[r2SCAN on HSE06 geometries] beta-trisilicon tetranitride, B–C complex (B_{Si}–C_{N}), defect charge -1, S = 1/2, N position (3 × Si, d_avg = 1.73 Å), ~Cs point symmetry: net spin on all the B atoms = -0.01 electrons, net spin on all the C atoms = 0.74 electrons, net spin on all the N atoms = 0.21 electrons, net spin on all the Si atoms = 0.06 electrons
[HSE06] α-quartz SiO2 (space group P3221), B on Si's site next to interstitial Cu, charge -1, spin 1/2, about C2 symmetry (remark: this charge is never the stable one): net spin on all the B atoms = 0.00 electrons, net spin on all the Cu atoms = 0.33 electrons, net spin on all the O atoms = 0.43 electrons, net spin on all the Si atoms = 0.23 electrons
[DD-PBE0 on HSE06 geometries] 4H-carborundum (space group P6₃mc, No. 186), B–B complex (B_{Si}–B_{Si}), 4H polytype, q = -1, S = 1/2, Si(h)–Si(h) sites, near-C1 symmetry: net spin on all the B atoms = 0.04 electrons, net spin on all the C atoms = 0.89 electrons, net spin on all the Si atoms = 0.07 electrons
[DD-PBE0 on HSE06 geometries] Si (elemental silicon), B–Mn complex (B_{Si}–Mnᵢ), spin-5/2 defect with charge +1 in a roughly C_3v configuration: net spin on all the B atoms = 0.08 electrons, net spin on all the Mn atoms = 3.77 electrons, net spin on all the Si atoms = 1.16 electrons
[DD-PBE0 on HSE06 geometries] hexagonal boron nitride, B monovacancy, experimental lattice parameters, q = -2, S = 1/2, approximately Cs symmetry: net spin on all the B atoms = 0.01 electrons, net spin on all the N atoms = 0.99 electrons
[PBEsol on HSE06 geometries] GaN (gallium mononitride), B–vacancy complex (B_{Ga}–V_{Ga}), charge state -2, total spin 1/2, approximate point group C1: net spin on all the B atoms = -0.01 electrons, net spin on all the Ga atoms = 0.01 electrons, net spin on all the N atoms = 0.99 electrons
[r2SCAN on HSE06 geometries] sinoite (disilicon dinitride oxide), B–H complex (B_{Si}–Hᵢ), charge state +1, total spin 1/2, approximate point group C1: net spin on all the B atoms = -0.01 electrons, net spin on all the H atoms = 0.00 electrons, net spin on all the N atoms = 0.91 electrons, net spin on all the O atoms = 0.11 electrons, net spin on all the Si atoms = -0.01 electrons
[r2SCAN on HSE06 geometries] monoclinic hafnium(IV) oxide (space group P2₁/c, No. 14), B on the Hf site, charge state +1, total spin 1, approximate point group C1 (remark: a lower, rearranged state exists): net spin on all the B atoms = 0.00 electrons, net spin on all the Hf atoms = -0.06 electrons, net spin on all the O atoms = 2.06 electrons